Computed values

## Ag at the Σ9 (114)[1-10] symmetric tilt boundary in body-centred cubic Mo, substitutional at Mo site, 1.19 solute atoms/nm²
PBEsol + Landauer transport results
remark: the same calculation in r2SCAN missed its lab check on pure metals' clean boundaries; may not be converged
segregation-induced change in GB specific resistance: 0.028 fΩ m²
areal resistance: 0.867 fΩ m²
mean electron reflection probability: 52.4 %
G/A (Landauer): 0.6044 ×10¹⁵ S/m²

## Ru at the Σ = 9 (221)[1-10] symmetric tilt grain boundary in fcc Cu, substitutional at Cu site, 2.61 solute atoms/nm²
LAK + Landauer transport results
remark: the same calculation in r2SCAN missed its lab check on pure metals' clean boundaries; the solute hardly binds there; the solute's site lies off the boundary plane; may not be converged
segregation-induced change in GB specific resistance: 0.35 fΩ m²
areal resistance: 0.605 fΩ m²
mean electron reflection probability: 40.8 %
G/A (Landauer): 0.6741 ×10¹⁵ S/m²

## H at the (20-21)[1-210] symmetric tilt grain boundary in hcp Ru, interstitial, 1.39 solute atoms/nm²
PBEsol + Landauer transport results
remark: the same calculation in r2SCAN missed its lab check on pure metals' clean boundaries; may not be converged
segregation-induced change in GB specific resistance: 0.008 fΩ m²
areal resistance: 0.480 fΩ m²
mean electron reflection probability: 41.8 %
G/A (Landauer): 0.8700 ×10¹⁵ S/m²

## substitutional P on Ru sites at the Σ3 (112)[1-10] STGB in CsCl-structured RuAl, solute coverage of 1.15 nm⁻²
r²SCAN + Landauer transport results
remark: this method missed its lab check on pure metals' clean boundaries; may not be converged
segregation-induced change in GB specific resistance: 0.348 fΩ m²
areal resistance: 1.00 fΩ m²
mean electron reflection probability: 57.7 %
G/A (Landauer): 0.5754 ×10¹⁵ S/m²